Computed values

1. [Ru(C2O4)(H2O)4]⁺ cation in water, octahedral, doublet, ligand bound by 2 carboxyl O; ligand, in any protonation state: oxalate: B3LYP-D4/C-PCM with no outer waters length of the O–H bond to the most positive H atom 0.974 angstrom, zero-point energy (ZPE) 340.9 kJ mol⁻¹, ruthenium coordination number (CN) 6
2. gas-phase dissociative ionization e⁻ + Hf(OMe)4(PH3) → Hf(OMe)3(PH3) + OCH3⁺ (rearranged) + 2 e⁻: PBE0-D3(BJ)//ωB97X-D3(BJ) (remark: not checked against measurements) thermochemical threshold at 0 K 12.10 eV
3. SiH2F(a) → SiH2(a) + F(a) on CoSi(100)-Co/Si: RPBE//rev-vdW-DF2 (remark: not checked against measurements) ΔE_rxn (species adsorbed separately) 0.34 eV
4. amorphous phase of In-Ga-Zn-O with 5:1:6 cation stoichiometry, In atom (with a share of the trapped electrons; neighbours O at 2.09, 2.25 and 2.32 Å; H at 2.21 Å; nearest metal In at 2.88 Å; 1.92 Å from the defect) at an O vacancy holding one H (charge -1; as H on metal; the missing O was bonded to 3 In; nearest metals In at 1.9 Å, In at 2.2 Å, In at 2.4 Å, In at 2.5 Å and Ga at 3.6 Å): HSE06 ΔSCF on r2SCAN geometries (remark: not checked against measurements; a learned potential made the glass; it may ionize in a larger cell; metals trap two of the electrons, and in HSE06 such forms are almost never as stable as charge +1; includes a lasting rearrangement of the glass; without the cell's charged background, about 0.2 eV higher per unit of positive charge) In 3d chemical shift in binding energy, referenced to the average of all In sites in the defect-free film -0.15 eV
5. gaseous SO2Br2⁻, doublet, anion of: dibromodioxosulfur: ωB97X-D3(BJ) ZPE correction 0.264 eV, lowest normal-mode frequency (harmonic) 60 cm^-1, highest harmonic frequency ω_max 1363 cm^-1
6. CH3NH2 adsorbate on Ru/Si-terminated RuSi(110) in the CsCl structure: RPBE//rev-vdW-DF2 (remark: the same calculation in rev-vdW-DF2 missed its lab check) E_ads (negative if bound) -0.50 eV, formation energy (gas-phase references: CH4, NH3, H2) 0.66 eV
7. Mn_6/c-TaN(100) (clean surface, distorted cubic substrate), lowest in energy among the flat-lying isomers: PBEsol (remark: a soft, vacancy-free slab, unlike the real crystal) shortest Mn-Mn bond length in the cluster 2.63 angstrom, d_min to surface N 1.90 angstrom, Q_Bader of the cluster 1.13 e, net spin magnetization of the cluster by Hirshfeld partitioning 21.6 Bohr magnetons, cluster–substrate binding energy excluding the relaxation of the detached cluster (positive = bound) 13.20 eV
8. SiMe3(NMe2) adsorbed on α-cristobalite SiO2(101) with 4.9 F per nm², 0.61 intact molecules per nm²: r2SCAN+rVV10 E_def,surf 1.59 eV, adsorbate strain energy (distortion/interaction analysis) 0.34 eV, interaction energy of adsorbate and substrate frozen in their adsorbed geometries -2.51 eV, nonlocal dispersion contribution to the adsorption energy -0.47 eV
9. clean Ru(0001) surface, S atom (bonded to H and C, and to 2 Ru of the surface) of intact adsorbed BuSH, adsorbate coverage of 0.99 per nm²: RPBE ΔSCF on r2SCAN+rVV10 geometries (remark: not checked against measurements; at best metastable, as a reacted form is lower) core-level S 2p3/2 binding-energy shift (relative to S bonded to H and C in gaseous BuSH, after adding the adsorbate-free surface's work function) -0.16 eV
10. bixbyite In2O3 (space group Ia-3), Ca_In defect, In(C2) site, q = -1, without phonon-carrier scattering, n_def = 1e20 cm⁻³: PBEsol (partly with r2SCAN force constants) + T-matrix and Boltzmann transport (remark: the same calculation in r2SCAN missed its lab check on dopants that give free carriers) mean phonon-defect scattering rate τ⁻¹ at 0.5 THz from the mass perturbation VM alone 0.0071 ns⁻¹, mean phonon-defect scattering rate τ⁻¹ at 1 THz from the mass perturbation VM alone 0.11 ns⁻¹, mean phonon-defect scattering rate τ⁻¹ at 1.5 THz from the mass perturbation VM alone 0.52 ns⁻¹, mean phonon-defect scattering rate τ⁻¹ at 2 THz from the mass perturbation VM alone 1.6 ns⁻¹, mean phonon-defect scattering rate τ⁻¹ at 3 THz from the mass perturbation VM alone 7.7 ns⁻¹, mean phonon-defect scattering rate τ⁻¹ at 4 THz from the mass perturbation VM alone 28 ns⁻¹
11. (100)-oriented silicon (2×1 surface, 1 NH2 + 1 H on each dimer, all NH2 on one side of the dimer row), etch step (*Si)2(*SiH)Si(NH2) + HF(g) + H2O(g) → (*Si)2(*SiH)SiF + H2O(g) + NH3(g) (HF replacing NH2, with H2O as the proton's relay), 1.18 nm² surface cell: rev-vdW-DF2//r2SCAN+rVV10 (remark: not checked against measurements) co-adsorption energy of the two reactant molecules (negative if bound) -1.37 eV, ΔE (separated reactants → separated products) -0.79 eV, final-state energy relative to the separated reactants (products still adsorbed) -1.49 eV, energy change on desorption of both gaseous product molecules 0.71 eV
12. β-Ga2O3 (space group C2/m), nearest-neighbor Li_Ga–Cl_O pair, lowest-energy configuration for each charge state: r2SCAN (remark: the supercell may bias an open shell's anisotropy; not checked against measurements) lowest principal elastic dipole moment at charge +1 and EF = Ev (positive sign: defect expands the lattice) 7.4 eV, middle eigenvalue of the elastic dipole tensor, charge state +1, EF at the valence band maximum (positive for lattice expansion) 12.6 eV, highest elastic dipole principal value for the defect with charge +1, Fermi level at the top of the valence band (expansion positive) 13.9 eV